Simulation summary

* N2H4(ads) → 2 NH2(ads) on Mo(110) with 5.3 preadsorbed Cl atoms per nm², 1.12 nm² cell: harmonic transition-state theory on rev-vdW-DF2 (remark: this method missed its lab check on clean surfaces' barriers; the layer rearranges into a higher form than its reference, and a lower one may exist; any barrier to entering the layer is left out) log10 of the reaction probability per collision from the gas (300 °C, if the layer doesn't block it) 0.0
* dissociation of adsorbed CH3CH2I into adsorbed C2H5 and I on CO-precovered Ir(111) (7.8 CO per nm²), 1.03 nm² cell: harmonic transition-state theory on rev-vdW-DF2 (remark: this method missed its lab check on clean surfaces' barriers; the barrier may be too high, as the path starts above the reactants' lowest state; the layer rearranges into a higher form than its reference, and a lower one may exist; any barrier to entering the layer is left out; further bonds break past the saddle) log10 of the reaction probability per collision from the gas (300 °C, if the layer doesn't block it) -3.6
* reaction N2H4* → 2 NH2* on Ru(0001) precovered with 2.0 tmm per nm², 1.02 nm² cell, tmm: trimethylenemethane: harmonic transition-state theory on RPBE//rev-vdW-DF2 (remark: any barrier to entering the layer is left out) log10 of the reaction probability per collision from the gas (300 °C, if the layer doesn't block it) -4.3
* decomposition of surface-bound RhF6 to surface-bound RhF5 and F on Rh(111) with 9.9 coadsorbed H atoms per nm², 1.01 nm² cell: harmonic transition-state theory on optB88-vdW//rev-vdW-DF2 (remark: the same calculation in rev-vdW-DF2 missed its lab check on clean surfaces' barriers; any barrier to entering the layer is left out; may be too fast, as any rise to the separated fragments isn't counted) log10 of the reaction probability per collision from the gas (300 °C, if the layer doesn't block it) 0.0
* reaction NiCp(NO)* → Ni(Cp)* + NO* on Ni-terminated δ-Ni2Si(100) (axes b < a < c) precovered with 13.4 Si per nm², 1.05 nm² cell: harmonic transition-state theory on optB88-vdW//rev-vdW-DF2 (remark: the same calculation in rev-vdW-DF2 missed its lab check on clean surfaces' barriers; may be too fast, as any rise to the separated fragments isn't counted) log10 of the reaction probability per collision from the gas (300 °C) 0.0
* the reaction SiH2Cl2* → SiHCl2* + H* on Si-terminated tetragonal WSi2(112) precovered with 14.5 F per nm², 1.24 nm² cell: harmonic transition-state theory on r²SCAN+rVV10//rev-vdW-DF2 (remark: the same calculation in rev-vdW-DF2 missed its lab check on clean surfaces' barriers; the layer has a lower arrangement that the search missed; the surface itself rearranges; counts from the reactant's rearranged layer; may include a further rebuilding of the surface) log10 of the reaction probability per collision from the gas (300 °C, if the layer doesn't block it) -9.4